DFT results

| formula | symmetry | case | method | remark | result |
|---|---|---|---|---|---|
| OH-terminated amorphous HfO2 (6.7 OH nm⁻²) | - | reaction Ru(tmm)(CO)3 → Ru(tmm)(CO)2* + CO (Ru(tmm)(CO)3 = tricarbonyl(trimethylenemethane)ruthenium) at a full inhibitor layer of bis(dimethylamino)dimethylsilane (bound by SiMe2(NMe2)2 + H* → SiC4H12N* + C2H7N; 1.7 per nm²), less one molecule per cell,, 1.19 nm² surface unit cell | ωB97M-V//r2SCAN+rVV10 | not checked against measurements; one patch of a glass that a learned potential made | adsorbed-product state energy with respect to the isolated reactants -0.32 eV; reaction energy to the fully separated products, referenced to the separated reactants 0.15 eV |
| indium zinc oxide (amorphous, 2 In per 1 Zn) | - | O atom (bonded to 3 Zn; to 1 In and 3 Zn without the defect; 1.92 Å from the defect) at interstitial H (charge -1; as a hydroxyl; nearest metals Zn at 2.2 Å, In at 2.6 Å, Zn at 2.9 Å, In at 3.1 Å and In at 3.1 Å) | HSE06 on r2SCAN geometries | such values missed their lab check; a learned potential made the glass; the structure isn't a minimum in HSE06; it may ionize in a larger cell; metals trap two of the electrons, and in HSE06 such forms are almost never as stable as charge +1; includes a lasting rearrangement of the glass | ¹⁷O C_Q 3.53 MHz |
| inward transport of atomic nitrogen at the silicon-terminated (112) facet of MoSi2 in its tetragonal form | - | 1.2 N atoms per nm², from the lowest-energy adsorption site to the lowest-energy subsurface site at depth ≤ 2.15 Å | BEEF-vdW + harmonic transition-state theory on rescaled rev-vdW-DF2 geometries and vibrations | not checked against measurements | log₁₀(k/s⁻¹) at 200 °C -10.8; log₁₀(k/s⁻¹) at 300 °C -6.6; log₁₀(k/s⁻¹) at 400 °C -3.7 |
| amorphous In-Ga-Zn oxide (In:Ga:Zn = 5:1:6) | - | In atom (bonded to 6 O; 3.01 Å from the defect) at interstitial H (charge +1; as a hydroxyl; nearest metals Zn at 2.3 Å, In at 2.4 Å, In at 2.5 Å, Zn at 2.6 Å and In at 3.0 Å) | r2SCAN | not checked against measurements; a learned potential made the glass; without the cell's charged background, about 0.2 eV higher per unit of positive charge; with the core hole its sign may differ | initial-state In 1s core-level binding energy shift relative to the In average in the defect-free film 0.00 eV; In 1s binding energy shift in the initial-state approximation, relative to the same atom without the defect 0.05 eV |
| anatase TiO2 | - | (100) film at -2% biaxial strain, space group Imma | LDA | not checked against measurements | energy of the strained cell relative to the stress-free cell 28.5 meV per formula unit; mean in-plane stress (positive for tension) -7.4 GPa |
| 4H-SiC | - | nearest-neighbor C_i–C_i pair, 4H polytype, charge 0, Cs symmetry, local vibrational mode: the 2nd highest of 7, shared by the defect's C and C | r2SCAN | - | Δω_harm (¹²C→¹³C at both defect C atoms) -44.7 cm⁻¹; change in harmonic wavenumber when one carbon-12 atom 1.42 Å from the defect's carbon is replaced by carbon-13 -4.8 cm⁻¹ |
| amorphous InGaZnO4 of low density (4.75 g/cm³) | - | O atom (bonded to 2 In, 1 Ga and 1 Zn; 3.16 Å from the defect) at an O vacancy holding one H (charge -1; as H on metal; the missing O was bonded to 2 In and 1 Zn; nearest metals Zn at 1.8 Å, In at 2.3 Å, In at 2.3 Å, Ga at 3.2 Å and Ga at 3.7 Å) | HSE06 on r2SCAN geometries | such values missed their lab check; a learned potential made the glass; metals trap two of the electrons, and in HSE06 such forms are almost never as stable as charge +1 | ¹⁷O C_Q -2.07 MHz |
| aqueous cleavage of the B-O bond of [B(OH)F2-OSiH3]⁻ (a cluster model of borosilicate glass) by water (helped by H3PO4) | - | 3 additional explicit water molecules, 1 M etchant, dissociative pathway | PBE0-D3(BJ)/SMD//B3LYP-D4 | this method missed its lab check; the change with temperature is unreliable | log10 of the Eyring rate constant per bond (s⁻¹) at 80 °C and 1 M etchant 1.4; log10 of the Eyring rate constant per bond (s⁻¹) at 160 °C and 1 M etchant 1.8 |
| P21/c monoclinic phase of ZrO2 with Si dopants occupying 6.25% of cation sites | - | lattice-matched to the polar phase's (001) plane under +3% biaxial strain, own minimum-energy orientation, cation disorder from a single Zr30Si2O64 SQS | LDA | not checked against measurements | computed band gap (counting any defect levels) 3.61 eV |
| S_Si in NiSi(111) (Ni/Si-terminated, site depth 0.3 Å) | - | cell edges b₀ < a₀ < c₀ | BEEF-vdW on rescaled rev-vdW-DF2 geometries | the same calculation in rev-vdW-DF2 missed its lab check on pure metals | substitutional formation energy E_f (μ_S from gaseous H2S minus H2, μ_Si from bulk solid Si) -0.40 eV; segregation energy E_seg with respect to the same type of site at a depth of 4.9 Å (negative if this site is favoured) -1.48 eV |
| an α-In2Se3-type monolayer of In2S3 in its polar form | - | the polar form is taken with its fourfold metal below and sixfold above, doped by two symmetric gates, carriers at 300 K, atoms held fixed, steps are vacuum above minus below, each extrapolated to the plane midway between the outermost atoms | PBEsol | not checked against measurements | potential step at a hole density of 10×10¹³ cm⁻² -1155.2 mV; potential step at a hole density of 3×10¹³ cm⁻² -1395.7 mV; potential step at a hole density of 1×10¹³ cm⁻² -1464.9 mV; potential step ΔV at zero doping -1499.5 mV; potential step ΔV at 1×10¹³ cm⁻² electron doping -1463.6 mV; potential step ΔV at 3×10¹³ cm⁻² electron doping -1389.7 mV |
| (20-21)[1-210] symmetric tilt grain boundary in AlB2-type TiB2 | - | - | r2SCAN + Landauer transport | this method missed its lab check on pure metals' clean boundaries | specific resistance 5.50 fΩ m²; average probability of electron reflection 65.3 %; area-normalised Landauer conductance, G/A 0.1188 ×10¹⁵ S/m² |
| clean copper (111) surface | - | full inhibitor layer of CF3COOH (bound by CF3COOH → C2O2F3* + ½ H2), 1.48 nm² surface unit cell, packing density 6.1 molecules/nm² | optB88-vdW//r2SCAN+rVV10 | r2SCAN+rVV10 missed its lab check on layers' densities and losses | average ΔE of reaction per molecule -0.83 eV; reaction energy for re-adsorption of the most weakly bound molecule -0.85 eV |
| an N vacancy near the interface of Si3N4 on the polar faces of GaN | - | 4.0 Å into the amorphous Si3N4 from interface 2, the N face, (000-1), of GaN against Si3N4, at a site bonded to 3 Si, Fermi level at the VBM of GaN, against N2 molecules | r2SCAN | one site in one model; not converged with the cell's size; not checked against measurements | defect formation energy in charge state +3 -2.57 eV |
| monoclinic ZrO2 | P21/c | point defect N_O, charge +2, spin 1/2, on the O site with 3 Zr at a mean 2.09 Å, about C1 symmetry, nucleus: Zr with 7 O at 2.07 to 2.30 Å, 3.13 Å from the atom with the most spin | HSE06 | the isotropic part is numerically unsure by about 3 MHz; the isotropic part lacks core polarization | ⁹¹Zr Fermi contact term A_iso -12.5 MHz |
| wurtzite Al0.83Sc0.17N with In on 16.7% of the cation sites | - | stress-free, one quasi-random Al32Sc8In8N48 cell, uniform polarization reversal through the layered hexagonal structure | PBEsol | not checked against measurements | transition-state energy for polarization switching, relative to the initial polar state 183.1 meV per formula unit; ΔE(reversed − initial), same dopant site occupancy -0.1 meV per formula unit; half of the polarisation reversal 2P_s along the c-axis 120.4 μC/cm² |